Crystal; Case; Theory; Remark; Nearest-neighbor distance of the projectile at t = 1.2 fs [Å]; Nearest-neighbor distance of the projectile at t = 7.1 fs [Å]; Nearest-neighbor distance of the projectile at t = 13.1 fs [Å]; Nearest-neighbor distance of the projectile at t = 20 fs [Å]; Nearest-neighbor distance of the projectile at t = 21.6 fs [Å]; Nearest-neighbor distance of the projectile at t = 34.4 fs [Å]
rearranged form of bare β-Si3N4(0001); one impact of a neutral 25 eV Ar atom, incident along the normal, aimed at a point 0.1 Å from the middle of the widest gap between the top atoms, on a line that passes 0.24 Å from N 1.7 Å below the top and 1.54 Å from Si 1.9 Å below the top, slab at 0 K, depths below the host's highest atom, negative above it; r2SCAN molecular dynamics; one trajectory, not a mean; 3.39; 2.74; 2.13; 1.74; 1.75; 1.90